Simulation summary

We ran PBE+D3(BJ) on ordered In0.5Ga0.5S (P-6m2, hexagonal) and found that its hole mass (harmonic mean over directions) is 0.368 m_e, its shear modulus (Hill average) is 19.03 GPa, its Young's modulus (Hill average) is 47.65 GPa, its elastic constant C11 is 88.22 GPa and its elastic constant C12 is 28.19 GPa.